| Crystal | Functional | Remark | Result |
|---|---|---|---|
| melt-quenched amorphous In0.62Ge0.18Sn0.13Zn0.07Ox | r2SCAN+rVV10 | a learned potential made the glass | harmonic heat capacity (500 K) 0.451 J/(g K); harmonic heat capacity (600 K) 0.465 J/(g K) |
| amorphous Hf62Y20Mg18 oxynitride with 30% N | r2SCAN+rVV10 | a learned potential made the glass | harmonic heat capacity (500 K) 0.358 J/(g K); harmonic heat capacity (600 K) 0.369 J/(g K) |
| melt-quenched amorphous Hf0.56Zr0.2La0.19Y0.05Ox | r2SCAN+rVV10 | a learned potential made the glass | harmonic heat capacity (500 K) 0.362 J/(g K); harmonic heat capacity (600 K) 0.373 J/(g K) |
| melt-quenched amorphous Si-Ba-Al-O-N (cation ratio Si:Ba:Al = 66:18:16, N/(N+O) = 0.59) | r2SCAN+rVV10 | a learned potential made the glass | harmonic heat capacity (100 K) 0.185 J/(g K); harmonic heat capacity (150 K) 0.293 J/(g K); harmonic heat capacity (200 K) 0.388 J/(g K); harmonic heat capacity (250 K) 0.469 J/(g K); harmonic heat capacity (300 K) 0.536 J/(g K); harmonic heat capacity (400 K) 0.635 J/(g K) |
| amorphous La53Zr40Ta7 oxide | r2SCAN+rVV10 | a learned potential made the glass | harmonic heat capacity (100 K) 0.169 J/(g K); harmonic heat capacity (150 K) 0.247 J/(g K); harmonic heat capacity (200 K) 0.303 J/(g K); harmonic heat capacity (250 K) 0.342 J/(g K); harmonic heat capacity (300 K) 0.369 J/(g K); harmonic heat capacity (400 K) 0.402 J/(g K) |
| melt-quenched amorphous SiN (mass density 3.029 g cm⁻³) | r2SCAN+rVV10 | a learned potential made the glass | harmonic heat capacity (500 K) 0.941 J/(g K); harmonic heat capacity (600 K) 1.00 J/(g K) |
| melt-quenched amorphous TiAlOx (Ti:Al = 83:17) | r2SCAN+rVV10 | a learned potential made the glass | harmonic heat capacity (100 K) 0.233 J/(g K); harmonic heat capacity (150 K) 0.390 J/(g K); harmonic heat capacity (200 K) 0.518 J/(g K); harmonic heat capacity (250 K) 0.617 J/(g K); harmonic heat capacity (300 K) 0.691 J/(g K); harmonic heat capacity (400 K) 0.787 J/(g K) |
| melt-quenched amorphous Hf0.5Al0.39Si0.11Ox | r2SCAN+rVV10 | a learned potential made the glass | harmonic heat capacity (100 K) 0.138 J/(g K); harmonic heat capacity (150 K) 0.215 J/(g K); harmonic heat capacity (200 K) 0.279 J/(g K); harmonic heat capacity (250 K) 0.331 J/(g K); harmonic heat capacity (300 K) 0.370 J/(g K); harmonic heat capacity (400 K) 0.424 J/(g K) |
| melt-quenched amorphous Si0.41B0.29Ca0.16Y0.14Ox | r2SCAN+rVV10 | a learned potential made the glass | harmonic heat capacity (100 K) 0.270 J/(g K); harmonic heat capacity (150 K) 0.407 J/(g K); harmonic heat capacity (200 K) 0.518 J/(g K); harmonic heat capacity (250 K) 0.609 J/(g K); harmonic heat capacity (300 K) 0.684 J/(g K); harmonic heat capacity (400 K) 0.797 J/(g K) |
| melt-quenched amorphous Sb–Se–S (39 at.% Sb, 27 at.% Se and 34 at.% S) | r2SCAN+rVV10 | a learned potential made the glass | harmonic heat capacity (100 K) 0.214 J/(g K); harmonic heat capacity (150 K) 0.256 J/(g K); harmonic heat capacity (200 K) 0.277 J/(g K); harmonic heat capacity (250 K) 0.289 J/(g K); harmonic heat capacity (300 K) 0.296 J/(g K); harmonic heat capacity (400 K) 0.303 J/(g K) |
| amorphous Ni62Zr25Si13 | r2SCAN meta-GGA | a learned potential made the glass | harmonic heat capacity (500 K) 0.385 J/(g K); harmonic heat capacity (600 K) 0.389 J/(g K) |
| melt-quenched amorphous Hf0.6Al0.2Zr0.14Si0.06Ox | r2SCAN+rVV10 | a learned potential made the glass | harmonic heat capacity (100 K) 0.131 J/(g K); harmonic heat capacity (150 K) 0.201 J/(g K); harmonic heat capacity (200 K) 0.258 J/(g K); harmonic heat capacity (250 K) 0.301 J/(g K); harmonic heat capacity (300 K) 0.334 J/(g K); harmonic heat capacity (400 K) 0.378 J/(g K) |
| amorphous Zr66Ni34 | r2SCAN meta-GGA | a learned potential made the glass | harmonic heat capacity (100 K) 0.222 J/(g K); harmonic heat capacity (150 K) 0.265 J/(g K); harmonic heat capacity (200 K) 0.283 J/(g K); harmonic heat capacity (250 K) 0.293 J/(g K); harmonic heat capacity (300 K) 0.298 J/(g K); harmonic heat capacity (400 K) 0.304 J/(g K) |
| melt-quenched amorphous Al0.68Ti0.2Si0.12Ox | r2SCAN+rVV10 | a learned potential made the glass | harmonic heat capacity (100 K) 0.224 J/(g K); harmonic heat capacity (150 K) 0.390 J/(g K); harmonic heat capacity (200 K) 0.535 J/(g K); harmonic heat capacity (250 K) 0.653 J/(g K); harmonic heat capacity (300 K) 0.747 J/(g K); harmonic heat capacity (400 K) 0.876 J/(g K) |
| melt-quenched amorphous Ta0.59La0.41Ox | r2SCAN+rVV10 | a learned potential made the glass | harmonic heat capacity (500 K) 0.350 J/(g K); harmonic heat capacity (600 K) 0.362 J/(g K) |
| amorphous Si$_{0.3}$C$_{0.17}$N$_{0.05}$H$_{0.48}$ (mass density 2.214 g cm⁻³) | r2SCAN+rVV10 | a learned potential made the glass | harmonic heat capacity (100 K) 0.236 J/(g K); harmonic heat capacity (150 K) 0.416 J/(g K); harmonic heat capacity (200 K) 0.595 J/(g K); harmonic heat capacity (250 K) 0.768 J/(g K); harmonic heat capacity (300 K) 0.925 J/(g K); harmonic heat capacity (400 K) 1.18 J/(g K) |